Computed values

GaAs:C (F-43m, N_C = 8.1×10²⁰ cm⁻³, 3.7% of As sites), neutral dopants on a regular lattice, r2SCAN cell of the dopant-free crystal, SOC off by HSE06 on r2SCAN geometries (remark: not checked against measurements) => Fermi level below the valence band edge (undoped host with as many holes in jellium) 0.264 eV